{"formula": "Lu2Te3", "sg": "Fddd", "xc": "r²SCAN+rVV10 shifted to the HSE06 gap", "long-wavelength refractive index": 2.93, "ion-clamped dielectric constant": 8.58, "n(589 nm)": 3.53, "long-wavelength birefringence": 0.010, "optical anisotropy Δn (589 nm)": 0.075, "direct absorption onset at α = 1 μm⁻¹ [eV]": 2.12}
{"formula": "Mg₆NiFeO₈", "sg": "Pmmm", "xc": "r²SCAN+U", "d_NN(Ni–O) [Å]": 2.07, "d_NN(Mg–O) [Å]": 2.08, "d_NN(Fe–O) [Å]": 2.10}
{"formula": "CrNp₂Cl₈", "sg": "C2/m", "xc": "HSE06 hybrid DFT", "max abs(m) in Np atomic spheres [Bohr magnetons]": 3.68, "max abs(m) in Cr atomic spheres [Bohr magnetons]": 3.46}
{"formula": "LaNiIr", "sg": "Imma", "xc": "r2SCAN meta-GGA", "number of electrons in occupied 5d states per La atom": 2.4, "lanthanum 5d band centre (filled states only, Fermi level at zero) [eV]": -3.04, "number of electrons in occupied 4f states per La atom": 0.3, "lanthanum 4f band centre (filled states only, Fermi level at zero) [eV]": -2.09, "number of electrons in occupied 3d states per Ni atom": 8.8, "nickel 3d band centre (filled states only, Fermi level at zero) [eV]": -1.78}
{"formula": "Sc₁₁Cu₄Al₉", "sg": "Cmmm", "xc": "r2SCAN meta-GGA", "plasma frequency [eV]": 2.73, "Fermi velocity v_F (rms) [×10⁵ m/s]": 3.00, "ρ·λ [×10⁻¹⁶ Ω m²]": 22.0, "minimum plasma frequency [eV]": 1.76, "maximum Drude plasma frequency [eV]": 3.88, "product of resistivity and electron mean free path along the most favourable axis [×10⁻¹⁶ Ω m²]": 12.1}
{"formula": "KMnPuBr₆", "sg": "P3̄1c", "xc": "HSE06 hybrid DFT", "calculated E_g^dir [eV]": 3.46}
{"formula": "Ni₆ZnIn", "sg": "P4/mmm", "xc": "r2SCAN meta-GGA", "reflectance at a wavelength of 450 nm [%]": 58, "reflectance at a wavelength of 550 nm [%]": 66, "reflectance at a wavelength of 633 nm [%]": 69, "reflectance at a wavelength of 650 nm [%]": 68}
{"formula": "CsAg2IrCl8", "sg": "P-1", "xc": "r²SCAN+rVV10", "calculated energy band gap [eV]": 0.0}
{"formula": "Tl2Ce2NpS6", "sg": "C2/m", "xc": "r²SCAN+rVV10", "formation energy from the elements [eV atom⁻¹]": -1.7}
{"formula": "Ti₃VC₂As₂", "sg": "P3m1", "xc": "r2SCAN meta-GGA", "Im ε_inter at ħω = 0.5 eV": 62, "Im ε_inter at ħω = 0.75 eV": 44, "Im ε_inter at ħω = 1 eV": 36, "Im ε_inter at ħω = 1.25 eV": 31, "Im ε_inter at ħω = 1.5 eV": 25, "Im ε_inter at ħω = 2 eV": 18}
{"formula": "VNi₆Cu", "sg": "P6̄m2", "xc": "r2SCAN meta-GGA", "V_zz at the V nucleus [×10²¹ V/m²]": -0.73, "η_Q(V)": 0.07, "magnitude of C_Q(V) [MHz]": 0.918, "highest zero-field quadrupole resonance frequency of the V nuclei [MHz]": 0.197, "V_zz at the Cu nucleus [×10²¹ V/m²]": 0.71, "η_Q(Cu)": 0.15}
{"formula": "MnV₂S₆", "sg": "C2/m", "xc": "HSE06 hybrid DFT", "calculated energy band gap [eV]": 0.1}
{"formula": "C₆H₈N₂O₄S", "sg": "P2₁/m", "xc": "r²SCAN+rVV10", "calculated E_g^dir [eV]": 3.82}
{"formula": "Ti2Rh2Zn", "sg": "Immm", "xc": "r2SCAN meta-GGA", "bare conduction-electron plasma energy E_p [eV]": 4.03, "smallest principal Drude plasma energy ħω_p [eV]": 3.40, "lowest plasmon excitation energy [eV]": 13.27, "absorptance averaged over the solar spectrum in the opaque limit [%]": 43, "T_vis of a 10 nm film [%]": 21, "bandwidth of hyperbolic dispersion [eV]": 0.00}
{"formula": "C₁₂H₈Ag₂N₄", "sg": "C2/c", "xc": "r²SCAN+rVV10", "effective mass of electrons [mₑ]": 2.40}
{"formula": "C₆H₈Ag₂N₄O₆S", "sg": "P1̄", "xc": "r²SCAN+rVV10", "bulk modulus K [GPa]": 30}
{"formula": "Pt4GaSn", "sg": "P4/mmm", "xc": "r2SCAN meta-GGA", "volume [Å3/atom]": 18}
{"formula": "La3Pt4", "sg": "R-3", "xc": "r2SCAN meta-GGA", "Im ε_inter at ħω = 3 eV": 15, "Im ε_inter at ħω = 5 eV": 9.9}
{"formula": "Cu3Au2Zn3", "sg": "Pmmm", "xc": "r2SCAN meta-GGA", "Im ε_inter at ħω = 0.5 eV": 58, "Im ε_inter at ħω = 0.75 eV": 21, "Im ε_inter at ħω = 1 eV": 8.1, "Im ε_inter at ħω = 1.25 eV": 4.2, "Im ε_inter at ħω = 1.5 eV": 2.6, "Im ε_inter at ħω = 2 eV": 3.8}
{"formula": "Pt6CuGa2", "sg": "P42/mnm", "xc": "r2SCAN meta-GGA", "plasma frequency [eV]": 3.96, "Fermi velocity v_F (rms) [×10⁵ m/s]": 3.70, "ρ·λ [×10⁻¹⁶ Ω m²]": 13.7, "minimum plasma frequency [eV]": 3.85, "maximum Drude plasma frequency [eV]": 4.01, "product of resistivity and electron mean free path along the most favourable axis [×10⁻¹⁶ Ω m²]": 13.3}
{"formula": "CsRb₂InSb₂", "sg": "Ibam", "xc": "r²SCAN+rVV10", "magnitude of C_Q(Rb) [MHz]": 17.7, "highest zero-field quadrupole resonance frequency of the Rb nuclei [MHz]": 9.31, "V_zz at the In nucleus [×10²¹ V/m²]": 0.61, "η_Q(In)": 0.26, "magnitude of C_Q(In) [MHz]": 11.4, "highest zero-field quadrupole resonance frequency of the In nuclei [MHz]": 1.89}
{"formula": "YScIn", "sg": "I4mm", "xc": "r2SCAN meta-GGA", "Im ε_inter at ħω = 0.5 eV": 19, "Im ε_inter at ħω = 0.75 eV": 44, "Im ε_inter at ħω = 1 eV": 28, "Im ε_inter at ħω = 1.25 eV": 29, "Im ε_inter at ħω = 1.5 eV": 22, "Im ε_inter at ħω = 2 eV": 16}
{"formula": "MgTa₂Pd₉", "sg": "I4/mmm", "xc": "r2SCAN meta-GGA", "absorption cross section per unit volume of a small sphere in water from 400 to 700 nm [μm²/μm³]": 9.1, "absorption cross section per unit volume of a small sphere in water from 700 to 1350 nm [μm²/μm³]": 3.5}
{"formula": "VMoGaC", "sg": "P63mc", "xc": "r2SCAN meta-GGA", "d_NN(V–C) [Å]": 2.02, "d_NN(Mo–C) [Å]": 2.11, "d_NN(V–Ga) [Å]": 2.68}
{"formula": "Mg₂Pt₈Sb", "sg": "P4/mmm", "xc": "r2SCAN meta-GGA", "number of electrons in occupied 5d states per Pt atom": 9.1, "platinum 5d band centre (filled states only, Fermi level at zero) [eV]": -3.23, "number of electrons in occupied 5s states per Sb atom": 1.6, "antimony 5s band centre (filled states only, Fermi level at zero) [eV]": -10.32, "number of electrons in occupied 5p states per Sb atom": 3.3, "antimony 5p band centre (filled states only, Fermi level at zero) [eV]": -4.52}
{"formula": "CsHgPuSe₃", "sg": "Cmcm", "xc": "r²SCAN+rVV10", "mean atoms-in-molecules (AIM) charge on Cs [e]": 0.81, "mean atoms-in-molecules (AIM) charge on Hg [e]": 0.23, "mean atoms-in-molecules (AIM) charge on Pu [e]": 1.73, "mean atoms-in-molecules (AIM) charge on Se [e]": -0.92}
{"formula": "CaAsO₃", "sg": "P1", "xc": "r2SCAN meta-GGA", "effective mass of electrons [mₑ]": 1.80}
{"formula": "CoIrSe6", "sg": "P-1", "xc": "r2SCAN meta-GGA", "density of states at the Fermi level [per eV per atom]": 0.069}
{"formula": "PdAuZn5", "sg": "P4/mmm", "xc": "r2SCAN meta-GGA", "Im ε_inter at ħω = 3 eV": 6.8, "Im ε_inter at ħω = 5 eV": 4.3}
{"formula": "WNiRh2", "sg": "Pmmn", "xc": "r2SCAN meta-GGA", "average interband ε₂ between 800 and 2500 nm": 50}
{"formula": "LiMn2S4", "sg": "P2/m", "xc": "HSE06 hybrid DFT", "calculated energy band gap [eV]": 0.3}
{"formula": "SrAu₆Al₃", "sg": "P1", "xc": "r2SCAN meta-GGA", "bandwidth of hyperbolic dispersion [eV]": 0.00, "average interband ε₂ between 800 and 2500 nm": 57}